Relaxed structures from a DFT study of these cases:
- the reaction Zn* + F* + CH4(g) → Zn(CH3)* + HF(g) at a top Zn atom (originally bonded to 5 F) on ZnF2(101)
- the reaction Zn(CH3)* + F* → Zn vacancy + ZnF(CH3)(g) at a top Zn atom (originally bonded to 5 F) on ZnF2(101)
- the reaction Zn* + 2 F* → Zn vacancy + ZnF2(g) at a top Zn atom (originally bonded to 5 F) on ZnF2(101)
- the reaction Zn* + 2 F* + CH4(g) → Zn vacancy + ZnF(CH3)(g) + HF(g) at a top Zn atom (originally bonded to 5 F) on ZnF2(101)
- the etch reaction ZnF2(s) + CH4(g) → ZnF(CH3)(g) + HF(g) of bulk ZnF2 (P42/mnm)
- the reaction Zn* + F* + Al(CH3)3(g) → Zn(CH3)* + AlF(CH3)2(g) at a top Zn atom (originally bonded to 5 F) on ZnF2(101)
- the reaction Zn* + 2 F* + Al(CH3)3(g) → Zn vacancy + ZnF(CH3)(g) + AlF(CH3)2(g) at a top Zn atom (originally bonded to 5 F) on ZnF2(101)
- a top Zn atom (originally bonded to 5 F) carrying 1 CH3 (the surface has 1 F fewer) on ZnF2(101)

They can include metastable forms and reference structures, such as a clean host or a free molecule. Learned potentials proposed many of the starting structures, and made any amorphous part.

A slab (CF79H3Zn40), relaxed in r2SCAN+rVV10 with the first 20 atoms held:
123
Lattice="10.9191 0 0 -1.7842 12.0526 0 0 0 30" pbc="T T F"
F 0.823 0.425 6
F 6.703 0.678 6
F 4.835 2.836 6.001
F -0.206 3.088 6.001
F 8.846 5.247 6
F 3.805 5.499 6
F 1.936 7.656 6.001
F 7.816 7.91 6.001
F 5.948 10.068 6
F 0.908 10.32 6
Zn 4.981 1.09 6.784
Zn 1.267 2.139 6.784
Zn 8.992 3.501 6.785
Zn 5.278 4.55 6.784
Zn 2.083 5.91 6.784
Zn 9.289 6.961 6.784
Zn 6.094 8.322 6.785
Zn 2.38 9.37 6.784
Zn -0.814 10.732 6.784
Zn 6.392 11.782 6.784
F 3.065 1.209 7.425
F 8.98 1.475 7.411
F 7.068 3.62 7.433
F 2.068 3.888 7.43
F 0.159 6.028 7.414
F 6.068 6.304 7.421
F 4.171 8.442 7.427
F -0.829 8.719 7.434
F 8.186 10.84 7.412
F 3.175 11.121 7.426
F 5.691 1.314 8.639
F 0.745 1.619 8.642
F 9.709 3.723 8.634
F 4.731 4.028 8.641
F 2.797 6.135 8.643
F 8.739 6.429 8.634
F 6.803 8.54 8.644
F -0.084 10.98 8.642
F 5.855 11.237 8.631
F 1.849 8.866 8.652
Zn 2.419 0.674 9.307
Zn 9.773 1.798 9.284
Zn 6.381 3.065 9.318
Zn 2.865 4.209 9.326
Zn -0.51 5.479 9.287
Zn 6.86 6.617 9.301
Zn 3.51 7.884 9.303
Zn -0.019 9.083 9.323
Zn 7.526 10.283 9.29
Zn 3.975 11.437 9.294
F 7.955 2.039 10.046
F 0.136 7.21 10.035
F 8.194 11.992 10.028
F 3.049 2.365 10.112
F 1.043 4.458 10.057
F 7.033 4.777 10.082
F 5.05 6.854 10.084
F 9.081 9.272 10.073
F 4.143 9.589 10.094
F 2.179 11.704 10.107
F 10.56 2.228 11.129
F 9.648 5.003 11.136
F 4.785 11.876 11.114
F 1.667 0.167 11.173
F 5.63 2.567 11.174
F 3.651 4.633 11.19
F 7.642 7.074 11.158
F 2.731 7.381 11.15
F 0.783 9.508 11.222
F 6.774 9.803 11.158
Zn 10.754 0.354 11.888
Zn 7.236 1.546 11.891
Zn 0.265 3.935 11.894
Zn 7.831 5.231 11.934
Zn 4.279 6.356 11.935
Zn 0.899 7.587 11.873
Zn 8.309 8.773 11.933
Zn 4.966 10.064 11.93
Zn 3.834 2.78 12.013
Zn 1.44 11.256 11.973
F 8.915 0.53 12.54
F 1.921 2.994 12.605
F 7.933 3.323 12.562
F 5.947 5.427 12.624
F 0.969 5.679 12.565
F -0.959 7.785 12.572
F 4.937 8.133 12.611
F 9.102 10.48 12.589
F 3.093 10.299 12.659
F 3.877 0.904 12.774
F 6.684 1.011 13.68
F 0.566 0.676 13.771
F -0.411 3.432 13.78
F 8.621 5.563 13.809
F 3.583 5.826 13.811
F 1.671 7.874 13.762
F 7.633 8.223 13.815
F 5.751 10.336 13.805
F 4.538 3.158 13.912
F 0.856 10.678 13.975
Zn 8.301 0.142 14.436
Zn 8.567 3.551 14.444
Zn 1.644 5.875 14.43
Zn 9.414 7.319 14.443
Zn 5.686 8.399 14.444
Zn 2.417 9.575 14.358
Zn 1.281 2.493 14.451
Zn 5.362 4.915 14.475
Zn -1.228 10.809 14.473
Zn 4.498 1.183 14.749
F 8.826 1.844 15.249
F 6.868 4.012 15.241
F -0.047 6.372 15.243
F 5.745 6.675 15.244
F 3.914 8.924 15.249
F -1.021 9.053 15.193
F 7.945 11.189 15.228
F 2.605 1.476 15.3
F 1.798 4.188 15.271
H 4.129 11.274 15.687
C 5.438 0.124 16.083
H 6.235 0.766 16.474
H 3.02 11.89 16.924

A slab (CF79H3Zn40), relaxed in r2SCAN+rVV10 with the first 20 atoms held:
123
Lattice="10.9191 0 0 -1.7842 12.0526 0 0 0 30" pbc="T T F"
F 0.823 0.425 6
F 6.703 0.678 6
F 4.835 2.836 6.001
F -0.206 3.088 6.001
F 8.846 5.247 6
F 3.805 5.499 6
F 1.936 7.656 6.001
F 7.816 7.91 6.001
F 5.948 10.068 6
F 0.908 10.32 6
Zn 4.981 1.09 6.784
Zn 1.267 2.139 6.784
Zn 8.992 3.501 6.785
Zn 5.278 4.55 6.784
Zn 2.083 5.91 6.784
Zn 9.289 6.961 6.784
Zn 6.094 8.322 6.785
Zn 2.38 9.37 6.784
Zn -0.814 10.732 6.784
Zn 6.392 11.782 6.784
F 3.064 1.211 7.435
F 8.976 1.479 7.419
F 7.073 3.615 7.427
F 2.07 3.89 7.422
F 0.157 6.036 7.412
F 6.071 6.301 7.417
F 4.171 8.439 7.417
F -0.834 8.72 7.436
F 8.185 10.849 7.422
F 3.167 11.122 7.438
F 5.707 1.304 8.632
F 0.738 1.615 8.645
F 9.704 3.727 8.64
F 4.744 4.01 8.636
F 2.8 6.139 8.637
F 8.733 6.432 8.628
F 6.803 8.547 8.641
F 1.845 8.853 8.644
F -0.085 10.979 8.644
F 5.853 11.261 8.641
Zn 2.41 0.66 9.321
Zn 9.769 1.8 9.293
Zn 6.411 3.048 9.306
Zn 2.88 4.215 9.307
Zn -0.516 5.5 9.277
Zn 6.854 6.621 9.298
Zn 3.511 7.887 9.301
Zn -0.026 9.068 9.319
Zn 7.513 10.295 9.298
Zn 3.968 11.445 9.315
F 1.041 4.467 10.02
F 7.966 2.03 10.084
F 3.031 2.367 10.104
F 7.027 4.769 10.073
F 5.047 6.848 10.069
F 0.132 7.205 10.069
F 9.074 9.289 10.078
F 4.164 9.594 10.063
F 2.18 11.73 10.146
F 8.187 12.001 10.06
F 10.574 2.236 11.148
F 5.625 2.498 11.127
F 9.63 4.996 11.124
F 7.679 7.072 11.129
F 1.663 0.191 11.212
F 3.638 4.644 11.162
F 2.739 7.395 11.156
F 0.756 9.522 11.174
F 6.766 9.81 11.159
F 4.786 11.864 11.168
Zn 0.281 3.985 11.832
Zn 10.756 0.377 11.911
Zn 7.183 1.524 11.942
Zn 7.821 5.223 11.915
Zn 4.273 6.347 11.935
Zn 0.93 7.658 11.913
Zn 8.309 8.775 11.92
Zn 4.946 10.02 11.939
Zn 3.836 2.753 11.967
Zn 1.434 11.241 12.026
F 8.91 0.606 12.591
F 1.909 2.997 12.567
F 7.835 3.303 12.584
F 5.977 5.506 12.607
F 0.988 5.704 12.559
F -0.942 7.83 12.603
F 5.005 8.105 12.578
F 3.055 10.171 12.57
F 9.014 10.54 12.608
F 3.881 0.898 12.855
F 4.624 3.345 13.659
F -0.486 3.474 13.698
F 6.599 0.94 13.814
F 8.605 5.539 13.797
F 3.587 5.873 13.842
F 1.676 7.926 13.807
F 7.66 8.225 13.788
F 5.774 10.331 13.81
F 0.677 10.582 13.826
F 0.714 0.749 13.887
Zn 1.161 2.524 14.331
Zn 8.348 0.039 14.435
Zn 8.55 3.498 14.437
Zn 1.712 5.875 14.416
Zn 9.446 7.223 14.439
Zn 5.754 8.3 14.429
Zn 2.558 9.578 14.429
Zn 5.448 4.892 14.461
Zn -1.188 10.617 14.464
Zn 4.757 1.117 14.778
F 8.869 1.764 15.194
F 1.79 4.047 15.199
F 0.009 6.243 15.212
F 4.032 8.62 15.218
F 2.977 11.232 15.191
F 8.061 11.165 15.225
F 6.912 3.937 15.291
F 5.928 6.57 15.252
F -1.069 8.894 15.299
H 3.439 2.836 16.215
C 4.221 2.093 16.371
H 5.108 2.623 16.73
H 3.903 1.4 17.15

A slab (CF79H3Zn40), relaxed in r2SCAN+rVV10 with the first 20 atoms held:
123
Lattice="10.9191 0 0 -1.7842 12.0526 0 0 0 30" pbc="T T F"
F 0.823 0.425 6
F 6.703 0.678 6
F 4.835 2.836 6.001
F -0.206 3.088 6.001
F 8.846 5.247 6
F 3.805 5.499 6
F 1.936 7.656 6.001
F 7.816 7.91 6.001
F 5.948 10.068 6
F 0.908 10.32 6
Zn 4.981 1.09 6.784
Zn 1.267 2.139 6.784
Zn 8.992 3.501 6.785
Zn 5.278 4.55 6.784
Zn 2.083 5.91 6.784
Zn 9.289 6.961 6.784
Zn 6.094 8.322 6.785
Zn 2.38 9.37 6.784
Zn -0.814 10.732 6.784
Zn 6.392 11.782 6.784
F 3.066 1.211 7.433
F 8.993 1.472 7.396
F 7.065 3.617 7.424
F 2.066 3.884 7.432
F 0.157 6.034 7.414
F 6.07 6.3 7.419
F 4.176 8.449 7.439
F -0.844 8.722 7.429
F 8.183 10.862 7.442
F 3.17 11.124 7.446
F 0.755 1.608 8.648
F 9.731 3.723 8.622
F 4.72 4.026 8.632
F 2.793 6.129 8.644
F 8.731 6.418 8.627
F 6.814 8.545 8.633
F 1.84 8.839 8.631
F -0.071 10.974 8.632
F 5.837 11.263 8.647
F 5.685 1.31 8.652
Zn 2.422 0.662 9.326
Zn 9.81 1.799 9.26
Zn 6.35 3.078 9.297
Zn 2.862 4.202 9.332
Zn -0.515 5.484 9.29
Zn 6.856 6.624 9.302
Zn 3.501 7.892 9.314
Zn -0.037 9.059 9.307
Zn 7.509 10.293 9.308
Zn 3.973 11.445 9.331
F 7.969 2.068 9.954
F 1.035 4.435 10.045
F 3.073 2.353 10.121
F 7.022 4.764 10.079
F 5.045 6.853 10.064
F 0.118 7.194 10.051
F 9.074 9.307 10.09
F 4.109 9.618 10.13
F 2.189 11.724 10.143
F 8.094 12.024 10.105
F 1.604 0.15 11.148
F 9.631 4.961 11.13
F 7.67 7.065 11.134
F 2.732 7.379 11.148
F 0.818 9.484 11.123
F 6.716 9.778 11.121
F 10.493 2.234 11.16
F 5.674 2.502 11.192
F 3.668 4.612 11.176
F 4.777 11.911 11.243
Zn 7.358 1.579 11.759
Zn 10.705 0.388 11.943
Zn 0.299 3.95 11.88
Zn 7.829 5.218 11.925
Zn 4.273 6.337 11.931
Zn 0.913 7.632 11.899
Zn 8.264 8.782 11.934
Zn 3.856 2.753 12.038
Zn 4.93 10.019 11.991
Zn 1.399 11.213 11.963
F 0.985 5.708 12.544
F 1.925 2.967 12.584
F 7.877 3.27 12.622
F 5.969 5.427 12.594
F -0.953 7.854 12.57
F 4.987 8.085 12.575
F 8.89 10.545 12.624
F 8.795 0.637 12.71
F 3.808 0.864 12.816
F 3.075 10.292 12.75
F -0.357 3.498 13.744
F 0.581 10.565 13.669
H 6.269 0.279 13.829
F 0.554 0.732 13.783
F 4.545 3.257 13.83
F 8.646 5.557 13.771
F 3.589 5.874 13.801
F 1.662 7.906 13.799
F 7.65 8.169 13.797
F 5.856 10.28 13.772
Zn 1.318 2.488 14.44
Zn 1.678 5.884 14.417
Zn 9.443 7.313 14.432
Zn 5.717 8.333 14.432
Zn 8.685 3.618 14.465
Zn 5.405 4.886 14.454
Zn 2.381 9.574 14.521
Zn -1.223 10.755 14.462
Zn 8.372 0.167 14.658
C 6.299 0.701 14.837
Zn 4.293 0.8 14.872
H 6.58 1.74 14.986
F 6.935 3.95 15.214
F 1.835 4.172 15.24
F -0.042 6.31 15.21
F 5.842 6.59 15.234
F 4.01 8.803 15.21
F 9.058 1.935 15.277
F -1.069 9.007 15.254
F 8.041 11.216 15.338
F 2.627 1.483 15.411
F 2.173 11.048 15.662
H 4.604 12.045 15.666

A slab (CF79H3Zn40), relaxed in r2SCAN+rVV10 with the first 20 atoms held:
123
Lattice="10.9191 0 0 -1.7842 12.0526 0 0 0 30" pbc="T T F"
F 0.823 0.425 6
F 6.703 0.678 6
F 4.835 2.836 6.001
F -0.206 3.088 6.001
F 8.846 5.247 6
F 3.805 5.499 6
F 1.936 7.656 6.001
F 7.816 7.91 6.001
F 5.948 10.068 6
F 0.908 10.32 6
Zn 4.981 1.09 6.784
Zn 1.267 2.139 6.784
Zn 8.992 3.501 6.785
Zn 5.278 4.55 6.784
Zn 2.083 5.91 6.784
Zn 9.289 6.961 6.784
Zn 6.094 8.322 6.785
Zn 2.38 9.37 6.784
Zn -0.814 10.732 6.784
Zn 6.392 11.782 6.784
F 3.057 1.19 7.395
F 8.956 1.486 7.436
F 7.075 3.628 7.444
F 2.069 3.898 7.423
F 0.163 6.03 7.432
F 6.068 6.3 7.433
F 4.178 8.448 7.437
F -0.828 8.706 7.419
F 8.186 10.846 7.416
F 3.171 11.131 7.441
F 5.703 1.34 8.648
F 0.715 1.588 8.62
F 9.723 3.725 8.631
F 4.752 4.032 8.65
F 2.818 6.167 8.629
F 8.732 6.417 8.634
F 6.799 8.544 8.644
F 1.858 8.84 8.642
F -0.087 10.936 8.636
F 5.858 11.258 8.636
Zn 2.383 0.623 9.258
Zn 9.76 1.82 9.31
Zn 6.415 3.074 9.326
Zn 2.883 4.287 9.296
Zn -0.514 5.482 9.309
Zn 6.859 6.624 9.318
Zn 3.534 7.895 9.342
Zn -0.022 9.017 9.305
Zn 7.525 10.291 9.294
Zn 3.985 11.46 9.307
F 3.005 2.377 9.948
F 8.175 12.015 10.045
F 7.96 2.088 10.132
F 1.075 4.479 10.07
F 7.001 4.776 10.136
F 5.059 6.83 10.122
F 0.152 7.181 10.08
F 9.08 9.271 10.055
F 4.148 9.616 10.087
F 2.186 11.764 10.108
F -0.31 2.257 11.136
F 9.628 4.921 11.119
F 7.678 7.067 11.145
F 0.809 9.508 11.13
F 6.772 9.819 11.143
F 4.79 11.911 11.138
F 1.68 0.215 11.157
F 5.621 2.577 11.236
F 3.709 4.604 11.192
F 2.776 7.358 11.178
Zn 3.735 2.676 11.749
Zn 10.749 0.384 11.886
Zn 0.309 3.98 11.905
Zn 0.972 7.655 11.929
Zn 8.315 8.778 11.922
Zn 4.963 10.067 11.935
Zn 1.424 11.222 11.947
Zn 7.207 1.552 11.989
Zn 7.828 5.225 11.963
Zn 4.34 6.335 12.034
F 8.891 0.606 12.565
F 2.006 3.01 12.612
F 0.969 5.72 12.593
F -0.902 7.889 12.569
F 5.038 8.148 12.588
F 3.089 10.294 12.612
F 9.041 10.531 12.563
F 3.894 0.963 12.71
F 7.832 3.32 12.748
F 6.031 5.496 12.824
F 8.809 5.623 13.67
F 0.557 0.719 13.752
F 6.561 0.879 13.789
H 5.377 3.034 13.814
F -0.327 3.396 13.767
F 3.568 5.955 13.824
F 1.682 8.023 13.803
F 7.686 8.246 13.789
F 5.801 10.375 13.785
F 0.736 10.687 13.785
Zn 8.35 0.096 14.435
Zn 1.73 5.936 14.449
Zn 9.507 7.334 14.432
Zn 5.758 8.43 14.438
Zn -1.182 10.776 14.432
Zn 1.359 2.426 14.452
Zn 8.785 3.621 14.517
Zn 2.513 9.715 14.451
Zn 4.524 1.114 14.658
C 4.995 3.205 14.822
Zn 5.827 5.033 14.869
H 3.944 3.431 14.978
F 8.753 1.82 15.214
F 1.859 4.141 15.201
F 4.015 8.804 15.207
F -1 9.041 15.229
F 8.024 11.191 15.232
F 2.653 1.327 15.301
F 0.039 6.358 15.252
F 2.919 11.402 15.312
F 5.989 6.817 15.432
H 5.583 2.795 15.648
F 7.579 4.487 15.664
